First-principles data

LaYLu4N6 (C2); r²SCAN (remark: doubtful: the cell and its end members may not have kept one structure); energy of mixing from LaY5N6 and LaLu5N6 in the C2/m structure: 5.473 meV/atom
CoNi2Sb (P4/mmm), neutral Sb vacancy, 32-atom supercell; PBEsol+DMFT; largest lasting moment of a d shell in the paramagnet: 1.085 μB; largest instantaneous moment of a d shell: 1.638 μB
Ca3Zn(010) slab (Pnma), 14.9 Å thick; r²SCAN; density of states within about 0.2 eV of the Fermi level: 1.020 states/eV per atom
V2Cr2Al5 (Immm); r²SCAN (remark: doubtful); net magnetic moment: 0.22 μB per atom
In2GeSTe2 (I4mm); rev-vdW-DF2; density of states within about 0.2 eV of the Fermi level: 0.475 states/eV per atom
Ni3GeSi2 (P2_1/m); OFR2 (remark: doubtful: it includes the strain energy of another functional's geometry); formation energy: -0.33 eV per atom
Sr2ZnGa2 (C2/m), (010) surface, 7.1 Å film; GGA-PBEsol; density of states within about 0.2 eV of the Fermi level: 0.679 states/eV per atom
Mn3Co4Si (I4/mmm), Zn substituting for Mn (site 1 of 2), 1/12 substitution; GGA-PBEsol; substitution energy: 0.25 eV
MgMnGe(100) slab (P4/nmm), 9.6 Å thick; r²SCAN; net magnetic moment: 1.07 μB per atom
CuIn2AsTe2 (I-4m2); PET-OMat-S (machine-learned potential); elastic constant C44: 28.01 GPa; Poisson's ratio (Hill average): 0.303; longitudinal speed of sound in a polycrystal: 3.584 km/s; transverse speed of sound in a polycrystal: 1.906 km/s; elastic Debye temperature: 202.6 K
diyttrium triselenide (R-3c); HSE; volume: 28.7 Å³ per atom
ordered Mg0.5Zn0.5S (Pna2_1), neutral S vacancy (site 2 of 2), 32-atom simulation cell, with respect to the elemental phases; r²SCAN; formation energy: 4.40 eV
Ti8N4O (P-4m2), neutral N vacancy (site 3 of 3), 26-atom simulation cell, with respect to the elemental phases; HSE (remark: doubtful: it includes the strain energy of another functional's geometry); formation energy: 3.96 eV
Ru2IrSi3 (P4/mmm); HSEsol; calculated band gap: 0.00 eV
SrCu2Se2(11-20) slab (P-3m1), 8.2 Å thick; rev-vdW-DF2; calculated smallest direct gap: 0.666 eV
CrB-type scandium monosilicide(100) slab (Cmcm), 4.0 Å thick; GGA-PBEsol; work function: 3.98 eV
Ba4O3 (P-43m); r²SCAN; volume: 31.8 Å³ per atom
In7Sn3 (P6_3mc); DFT-LDA; density of states within about 0.4 eV of the Fermi level: 0.518 states/eV per atom
ordered Mg0.125Zn0.875S0.5Se0.5 (P1); HSE; calculated widest gap near the Fermi level: 2.831 eV; calculated gap between filled and empty levels: 2.831 eV
MgCr5Se8 (I-4m2), Cl substituting for Se (next to 4 Cr), 1/16 substitution; MVS; density of states within about 0.4 eV of the Fermi level: 0.271 states/eV per atom; spin polarisation near the Fermi level: 99.99 %; net spin moment of the cell: 33 μB; largest spin moment on one atom: 3.918 μB
Sn4SbAs2(101) slab (I-42m), 15.7 Å thick; r2SCAN+D3(BJ); work function: 4.34 eV
Mn2Fe(100) slab (C2/m), 13.0 Å thick; GGA-PBEsol (remark: doubtful); net magnetic moment: 0.07 μB per atom
Nb4WC2N3 (P3m1), O substituting for C (site 1 of 2), 1/8 substitution; r2SCAN+rVV10; substitution energy: -4.20 eV
AcGaF6(11-20) slab (R-3m), 3.6 Å thick; GGA-PBEsol; ionization potential: 8.89 eV